First-principles data

Compound, Space group, Case, Method, Remark, Result
Ge(100)-(2×1):H with one H per dimer Ge, -, "ordered monolayer of the alkyne C10H18 (Ge-H* + R-C≡CH → Ge-CH=CHR*, R = octyl), 1-molecule cell, 3.13 molecules/nm²", rev-vdW-DF2, this kind of calculation missed its lab check, "height of the monolayer's topmost atom above that of the uncoated surface, excluding hydrogen atoms 7.7 angstrom"
gas-phase electron-impact dissociative ionization e + TiCl(OH)3 → Ti(OH)3⁺ + Cl + 2e, -, -, r²SCAN-D4//ωB97X-D3(BJ), not checked against measurements, reaction threshold energy from thermochemistry at 0 K 11.63 eV
gamma-MoNi3, -, with lattice parameters ordered a < b, PBEsol + Boltzmann transport, the same calculation in r2SCAN missed its lab check, "electrical resistivity due to phonon scattering at 373 K, current along a 57.8 uOhm cm; electrical resistivity due to phonon scattering at 373 K, current along b 12.5 uOhm cm; electron-phonon resistivity at 373 K along [001] 78.3 uOhm cm; phonon-limited electrical resistivity at 373 K, averaged over directions 27.3 uOhm cm"
cubic carbon, "Fd-3m, no. 227", "knocked-on carbon atom, PKA coordinated by 4 C, 184-atom supercell, 0 K, recoil direction [0.69 1 -0.38], 54° from the direction to a bonded neighbor, impact parameter 0.8 Å with the C atom 4.3 Å ahead", r²SCAN molecular dynamics, not checked against measurements, total formation energy of the relaxed defects left by a recoil of 51.4 eV 18.32 eV
the reaction Ta(CH2)* → Ta* + CH2* on Si-terminated TaSi2(10-12), -, -, r²SCAN+rVV10//rev-vdW-DF2, "the same calculation in rev-vdW-DF2 missed its lab check; the barrier may be too low, as DFT didn't follow the whole path", transition-state energy relative to the adsorbed reactant 1.15 eV
"hydroxylated (101) surface of α-cristobalite SiO2, 4.9 OH nm⁻², all single silanols", -, "reaction O-SiPh(OMe)2* + H2O → O-Si(OH)(OMe)2* + C6H6 (co-reactant's ligand exchange; following O-H* + SiPh(OMe)3 → O-SiPh(OMe)2* + MeOH; the grafted Si is bonded to one O of the surface), 1.63 nm² surface cell", ωB97M-V//r²SCAN+rVV10, r2SCAN+rVV10 missed its lab check on barriers, activation barrier relative to the adsorbed state 2.33 eV; ΔE‡ measured from the infinitely separated reactants 1.61 eV; reverse barrier from the adsorbed products 2.81 eV
hydroxylated α-Al2O3(0001) (15.3 nm⁻² bridging OH) with 15.3 nm⁻² of the OH exchanged for Cl, -, "removal of one surface atom as AlCl3(g), 1.37 nm² surface cell", r²SCAN+rVV10, "not checked against measurements; a rebuilt layer, which a real surface needn't reach; an upper bound", "E_rem, lowest value among the sites found, any ligands sourced from the surface 1.05 eV"
a-TiO2 (4.1 OH/nm²), -, "reaction O-H* + HfCp2Cl2 → O-Hf(C5H5)2Cl* + HCl (HfCp2Cl2 = dichlorobis(cyclopentadienyl)hafnium), 1.46 nm² supercell", rev-vdW-DF2//r²SCAN+rVV10, not checked against measurements; one patch of a glass that a learned potential made, "reaction energy with the products still adsorbed, referenced to the separated reactants -0.87 eV; net reaction energy with reactants and products at infinite separation -0.32 eV; reaction energy from the separated reactants to the separated products, with the surface annealed -0.52 eV; ΔE_des (gaseous product) 0.56 eV"